Simulation summary

[ωB97M-V//ωB97X-D3(BJ)] the gas-phase dissociation Nb(NtBu)Cl3⁺ → NbCl3 + NtBu⁺ (rearranged) (remark: not checked against measurements; the double hybrid and the other functionals disagree): 0 K dissociation energy = 2.08 eV
[r²SCAN+rVV10//rev-vdW-DF2] the reaction MoCl* → Mo* + Cl* on Mo(321) precovered with 16.2 Si per nm², 1.11 nm² cell (remark: this method puts whole depositions too far uphill; the surface itself rearranges; the layer rearranges into a higher form than its reference, and a lower one may exist): ΔE of reaction with adsorbates at infinite separation = 0.42 eV
[r2SCAN meta-GGA] non-crystalline In–Ga–Zn oxide with [In]:[Ga]:[Zn] = 5:1:3, In atom (bonded to 5 O; 3.29 Å from the defect) at an O vacancy holding one H (charge -1; as H on metal; the missing O was bonded to 2 In, 1 Ga and 1 Zn; nearest metals In at 1.8 Å, In at 1.9 Å, In at 2.7 Å, In at 3.3 Å and Ga at 3.6 Å) (remark: such values missed their lab check, which had only other elements; a learned potential made the glass; it may ionize in a larger cell; metals trap two of the electrons, and in HSE06 such forms are almost never as stable as charge +1): ¹¹⁵In nuclear quadrupole coupling constant (C_Q) = -207 MHz, EFG asymmetry parameter η = 0.65
[HSE06 on r²SCAN geometries] a-In-Ga-O (cation ratio In:Ga = 1:1), O atom (bonded to 2 In and 1 Ga; 2.86 Å from the defect) at an O vacancy holding one H (charge -1; as H on metal; the missing O was bonded to 3 In; nearest metals In at 1.6 Å, In at 2.1 Å, Ga at 3.1 Å, In at 3.5 Å and In at 3.6 Å) (remark: such values missed their lab check; a learned potential made the glass; it may ionize in a larger cell; metals trap two of the electrons, and in HSE06 such forms are almost never as stable as charge +1): ¹⁷O quadrupolar coupling constant C_Q = 5.19 MHz
[r²SCAN+rVV10] N2O on an a-Al2O3 slab with a surface density of 7.2 F per nm², molecular adsorption, coverage 0.90 nm⁻² (remark: one small patch, and a learned potential made the glass; the surface is metastable, as it has a lower form): Q_Bader(adsorbate), net = 0.01 e, adsorption-induced change in vacuum level, ΔE_vac = -0.59 eV
[r²SCAN + a Boltzmann size-effect model] LuNi2Ge2 (I4/mmm), orientation-averaged, single crystal, diffuse surface scattering (p = 0) (remark: not checked against measurements; its bulk resistivity comes from a calculation that missed its lab check): square-wire resistivity at 295 K and 5 nm linewidth = 48.9 uOhm cm, square-wire resistivity at 295 K and 10 nm linewidth = 37.1 uOhm cm, square-wire resistivity at 295 K and 20 nm linewidth = 31.1 uOhm cm, square-wire resistivity at 295 K and 50 nm linewidth = 27.6 uOhm cm
[r2SCAN meta-GGA] amorphous Ga-Zn oxide (Ga:Zn = 1:1), O atom (bonded to 2 Ga and 1 Zn; 3.52 Å from the defect) at an O vacancy (charge 0; the missing O was bonded to 2 Ga and 1 Zn; nearest metals Ga at 1.4 Å, Zn at 1.8 Å, Ga at 2.1 Å, Ga at 3.3 Å and Zn at 3.3 Å) (remark: not checked against measurements; a learned potential made the glass; with the core hole its sign may differ): initial-state O 1s core-level shift (CLS) from the mean O binding energy in the defect-free film = -0.73 eV, O 1s binding energy shift without final-state effects, relative to the same atom in the absence of the defect = -0.46 eV
[harmonic transition-state theory on RPBE//rev-vdW-DF2] the reaction Si2H6* → 2 SiH3* on Si-terminated C54-TiSi2(111) precovered with 4.4 CH3CH(CH3)O per nm², 1.36 nm² cell (remark: the layer has a lower arrangement that the search missed; the surface itself rearranges; counts from the reactant's rearranged layer; the top may be too high, as its layer is in a higher form than the reactant's; the search may have missed a lower arrangement of the layer; only an estimate, as no saddle converged): common logarithm of the reaction probability per surface collision from the gas phase at 300 °C, layer blocking not included = -26.0
[r²SCAN + a Boltzmann size-effect model] YNi2Ge2 (I4/mmm), averaged over orientations, single crystal with fully diffuse surfaces (remark: not checked against measurements; its bulk resistivity comes from a calculation that missed its lab check): electrical resistivity as a 5 nm thin film at 295 K = 37.0 uOhm cm, electrical resistivity as a 10 nm thin film at 295 K = 30.7 uOhm cm, electrical resistivity as a 20 nm thin film at 295 K = 27.4 uOhm cm, electrical resistivity as a 50 nm thin film at 295 K = 25.5 uOhm cm
[ωB97M-V//r²SCAN+rVV10] a-Si3N4 surface bearing 4.3 NH2 groups and 4.3 NH groups per nm², full inhibitor layer of butylamine (bound by BuNH2 → C4H11N*), surface cell area 1.16 nm², 1.7 molecules nm⁻² (remark: r2SCAN+rVV10 missed its lab check on layers' densities and losses; another form might fill its gaps; one patch of a glass that a learned potential made; sensitive to the site; the slab has a lower form): mean reaction energy, ΔE_rxn, per molecule = -0.81 eV, ΔE_rxn for re-adsorbing the most weakly bound molecule = -0.68 eV
[RPBE//r²SCAN+rVV10] otherwise hydrogen-terminated Si(001) 2x1 surface with rebonded SB-type steps, reaction CH3* + H* → CH4(g) (recombinative desorption) at the two atoms of the upper terrace's last dimer (Si-CH3 and Ge-H), lateral cell area of 4.73 nm² (remark: r2SCAN+rVV10 missed its lab check on barriers): forward activation energy = 2.34 eV, reverse activation energy from the adsorbed products = 1.24 eV
[transition-state theory on rev-vdW-DF2//r²SCAN+rVV10] non-crystalline HfO2 with 6.7 surface OH groups per square nanometer, MoO2Br2 adsorbed, 1.19 nm² periodic slab, gas held at 10 Pa (remark: not checked against measurements; one patch of a glass that a learned potential made): log₁₀ of the equilibrium fractional surface coverage of the undissociated molecule at 250 °C, reactions excluded = -0.5
[B2GP-PLYP-D3(BJ)//ωB97X-D3(BJ)] gas-phase dissociative ionization e⁻ + SiCl3(OiPr) → SiCl3⁺ + OiPr + 2 e⁻ (remark: not checked against measurements): thermochemical threshold Eth(0 K) = 12.97 eV
[scalar-relativistic PBE0] free pair of neutral rubidium and lutetium atoms, energies in the center-of-mass system, collision at zero impact parameter, lowest state found (remark: not checked against measurements): closest-approach distance at 1000 eV = 0.683 angstrom, closest-approach distance at 3000 eV = 0.505 angstrom
[r²SCAN+rVV10] Au_5 cluster on monolayer WS2, not reacted with the substrate (remark: this method missed its lab check; the flat form isn't level): energy of the heaped or upright form less the flat-lying form = -0.30 eV
[HSE06 on r²SCAN geometries] am-InGaZnO4, Ga atom (bonded to 4 O; 3.82 Å from the defect) at an O vacancy holding one H (charge +1; as H on metal; the missing O was bonded to 3 In and 1 Ga; nearest metals In at 2.1 Å, In at 2.2 Å, Ga at 2.3 Å, In at 2.3 Å and Ga at 3.3 Å) (remark: such values missed their lab check; a learned potential made the glass): ⁷¹Ga quadrupole coupling C_Q (eQV_zz/h) = 26.0 MHz
[transition-state theory on r²SCAN+rVV10 (no better than guessing on published processes)] uncovered W(110) vs. NH2/NH-terminated amorphous Si3N4 (4.3 and 4.3 per nm² respectively), initial uptake of tricarbonyl(cycloheptatriene)molybdenum after the inhibitor 3-hexyne (100 Pa; a full layer wherever it stays), precursor partial pressure 10 Pa (remark: this method missed its lab check on sticking probabilities; first steps on ideal surfaces, not a film's selectivity; one patch of a glass that a learned potential made; the limits are for a further step that takes 1 s or no time; the slab has a lower form; this approach missed its lab check on selectivity; uptake on W(110) is rough): lower limit of log10 r_uptake(W(110)) − log10 r_uptake(Si3N4) at 150 °C = -27.2, lower limit of log10 r_uptake(W(110)) − log10 r_uptake(Si3N4) at 250 °C = -22.5, lower limit of log10 r_uptake(W(110)) − log10 r_uptake(Si3N4) at 350 °C = -19.3, upper limit of log10(R_W(110)/R_Si3N4) for uptake at 150 °C = -8.4, upper limit of log10(R_W(110)/R_Si3N4) for uptake at 250 °C = -7.3, upper limit of log10(R_W(110)/R_Si3N4) for uptake at 350 °C = -6.6
[r²SCAN+rVV10] Al0.67Sc0.33N in the zinc blende structure with calcium occupying 12.5% of the cation sites and compensating vacancies at 4.17% of the nitrogen sites, no applied stress, one SQS realization with cell contents Al26Sc16Ca6N46: effective coordination number of aluminum = 3.8, average length of bonds to Al = 1.897 angstrom, effective coordination number of scandium = 3.9, average length of bonds to Sc = 2.086 angstrom, effective coordination number of calcium = 3.5, average length of bonds to Ca = 2.297 angstrom
[r2SCAN meta-GGA] Os (P6_3/mmc), free-standing wire, 1.16 nm across and running along [10-10],, 36 atoms per unit cell, T = 300 K, transport along the wire axis (remark: not checked against measurements; magnetic here, unlike the bulk, perhaps spuriously; functionals differ widely on its moments): ballistic Landauer conductance = 7.20 G₀, ballistic conductance per unit area = 0.523 ×10¹⁵ S/m², ratio of ballistic conductance per cross-sectional area to that of the bulk = 0.466, bulk-normalized conductivity (CRTA, same τ as bulk) = 0.155, ratio of majority-spin to total ballistic conductance = 59 %
[r²SCAN+rVV10] α-cristobalite SiO2(101) surface with 4.9 single silanol groups per nm², band of the Si-O stretch of OH bonded to Si (mixed with the bend of OH bonded to Si; motion of the slab's own bonds; 3 modes per cell) at the reacting site before the step O-H* + SiMe2(NMe2)2 → O-SiMe(NMe2)2* + CH4, A_cell = 1.6 nm² (remark: such values missed their lab check in r2SCAN+rVV10): intensity-weighted band centre (harmonic) = 906 cm-1, harmonic frequency with H replaced by D = 904 cm-1
[rev-vdW-DF2] loss of one H atom from adsorbed CH3CHCH to the Cu(111) surface, leaving CH3CCH* and H*: C–H distance in the transition state, breaking bond = 1.56 angstrom, abs(ν_imag) at the TS, rigid slab = 926 cm-1, net adsorbate charge at the transition state from Bader analysis = -0.63 e, zero-point vibrational energy correction to the forward reaction barrier = -0.18 eV
[LAK] Sc9Ni5Ge8 (Immm), crystal structure from r²SCAN, cell edges a, b, c in order of increasing length: specific Sharvin conductance, (111) plane = 0.390 ×10¹⁵ S/m²
[ωB97M-V//ωB97X-D3(BJ)] gas-phase dissociative ionization e⁻ + NiCp(OH) → NiCp⁺ + OH + 2 e⁻ (remark: not checked against measurements): thermochemical threshold Eth(0 K) = 10.87 eV
[transition-state theory on rev-vdW-DF2//r²SCAN+rVV10] bare (0001) face of ruthenium, (cyclopentadienyl)tris(dimethylamido)hafnium adsorbed on a full inhibitor layer of butylamine (bound by BuNH2 → C4H10N* + ½ H2; 2.5 per nm²), slab cell with a surface area of 1.57 nm² (remark: not checked against measurements; with estimated vibrations): log10 k_des (k_des in s⁻¹) for desorption of the intact molecule at 150 °C = 11.7
[optB88-vdW//r²SCAN+rVV10] clean TiN(100), bis(ethylcyclopentadienyl)ruthenium adsorbed on a full inhibitor layer of butylamine (bound by BuNH2 → C4H10N* + ½ H2; 5.6 per nm²), slab cell with a surface area of 1.78 nm² (remark: not checked against measurements; its electronic state is in doubt): non-dissociative adsorption energy (negative if bound) = -0.65 eV
[DD-RSH-CAM] InAl7N8 (Cm), As incorporated on the Al sublattice (AsAl), ordered-alloy cell, site 2a, N coordination number 4, mean interatomic distance to these N atoms 1.91 Å: (2+/0) charge transition level above the VBM = 3.43 eV, (2+/0) charge transition level below the CBM = 1.80 eV
[harmonic transition-state theory on RPBE//rev-vdW-DF2] Ta(CH3O)2N* → Ta(CH3O)N* + CH3O* on the N-terminated ε-TaN(10-11) surface (remark: an earlier saddle may be higher): decadic logarithm of the forward rate coefficient in s⁻¹ at 200 °C = 4.1, decadic logarithm of the forward rate coefficient in s⁻¹ at 300 °C = 5.8, decadic logarithm of the forward rate coefficient in s⁻¹ at 400 °C = 6.9, lg(k_rev/s⁻¹) at 300 °C, site-normalised, unit coverages = 6.3
[HSE06 hybrid DFT] Sc- and F-doped o-Hf0.5Zr0.5O2 (Pca2₁), Sc on 6.25% of cation sites and F on 3.12% of anion sites, no applied stress, one SQS realization with cell contents Hf15Zr15Sc2O62F2 (remark: not checked against measurements): isotropic aggregate bulk modulus, (KV + KR)/2 = 210 GPa, VRH shear modulus = 111 GPa
[ωB97M-V/SMD//B3LYP-D4] HF2⁻ attack on the germanium model cluster Ge(GeH3)3-H in water with cleavage of the Ge–H bond, 3 extra explicit H2O, [etchant] = 1 M, direct route, no adduct (remark: this method missed its lab check; ωB97M-V's barriers for Ge and SiGe are far above those from measured etch rates): ΔG‡(25 °C, largest rise from reactants or any earlier minimum) = 135.1 kJ mol⁻¹, log10 of the per-bond transition state theory rate in s⁻¹ at 25 °C in 1 M etchant = -10.9, log_10 of the per-bond second-order Eyring rate constant (M⁻¹ s⁻¹) at 25 °C in the dilute limit = -10.9
[LAK on r²SCAN geometries] amorphous In-Ga-Zn oxide (In:Ga:Zn = 2:1:3), O atom (bonded to 1 In, 1 Ga and 2 Zn; 3.35 Å from the defect) at an O vacancy (charge 0; the missing O was bonded to 1 In, 1 Ga and 2 Zn; nearest metals Zn at 1.7 Å, In at 1.7 Å, Ga at 2.0 Å, Zn at 2.4 Å and Zn at 3.5 Å) (remark: such values missed their lab check; a learned potential made the glass; it may ionize in a larger cell; includes a lasting rearrangement of the glass): ¹⁷O quadrupolar coupling constant C_Q = -2.57 MHz
[PBE0-D3(BJ)//ωB97X-D3(BJ)] exchange reaction NbCl5(g) + Si2H6(g) → NbHCl4(g) + SiH3SiH2Cl(g) (remark: not checked against measurements): ΔrH(298 K) = 17.4 kJ mol⁻¹
[r2SCAN meta-GGA] a-In-Ga-O (cation ratio In:Ga = 1:2), metal with the most spin at an O vacancy (charge +1) (remark: not checked against measurements; a learned potential made the glass; this method's Ga and In couplings were 30 to 70% too small in two measured radicals; the isotropic part lacks core polarization; such forms are almost never the stable ones; some sites may ionize in a larger cell): isotropic ¹¹⁵In hyperfine coupling (mean over 6 sites where that is In) = 3605 MHz, isotropic hyperfine coupling constant (hfcc) of indium-115, minimum for the 6 sites in which that atom is indium = 1585 MHz, ¹¹⁵In isotropic hyperfine constant A_iso (highest of the 6 sites at which that atom is In) = 6219 MHz, scatter (1σ) of the isotropic ¹¹⁵In hyperfine coupling (over 6 sites where that is In) = 1781 MHz, isotropic ⁶⁹Ga hyperfine coupling (mean over 19 sites where that is Ga) = 1867 MHz, isotropic ⁶⁹Ga hyperfine coupling (lowest of 19 sites where that is Ga) = 955 MHz